Simulation summary

With r²SCAN, we obtain for Na5NpO6 in C2/m a r2SCAN gap without the coupling of 1.47 eV.

With r²SCAN, we obtain for Ag3IO6 in C2/m a r2SCAN gap without the coupling of 0.29 eV.